Calculated properties

compound  symmetry  method  remark  effective mass of electrons [m₀]
CaAgSeBr  R-3m  r²SCAN-L  -  0.37
K₂YBiS₄  P2/m  GGA-PBEsol  -  0.40
Mg3CdSe2Te2  R3m  HSE  -  0.18
Li₂H₄O₂BrI  Pmm2  r²SCAN  -  0.38
Ga₄Al₂BP₇  R3m  HSE  -  0.24
HgZn₃TeSe₃  Pm  r²SCAN  -  0.09
CaZnSi2N4  I-4  HLE17  -  0.35
NaLi₃Te₂  P-4m2  GGA-PBEsol  doubtful  0.41
LaBrI₂  P2₁/m  r²SCAN+D3(BJ)  doubtful  3.15
Be₃Zn₃SeTe₅  P3m1  r²SCAN  -  0.22
KAgTe  P6₃/mmc  GGA-PBEsol  -  0.06
ScSn₂TaO₆  Amm2  MS1  -  0.40
La₂SH₄  R-3m  DFT-LDA  -  0.63
Cs2SrZn2S4  C2/m  WC  -  0.27
Mg₈SeSTe₆  Pm  r²SCAN  -  0.21
Ba₆MgZnO₈  R32  GGA-PBEsol  -  0.55